{"compound": "PdAuPb4", "space_group": "I422", "system": "(001)-plane biaxial strain: -1.2%", "method": "DFT-r2SCAN", "remark": "doubtful", "total energy per atom referenced to zero strain [meV per atom]": 1.639}
{"compound": "η2-AlCu", "system": "(100)-plane biaxial strain: -1.2%", "method": "EAM (force field)", "total energy per atom referenced to zero strain [meV per atom]": 2.809, "mean in-plane normal stress in the tension-positive convention [GPa]": -2.764}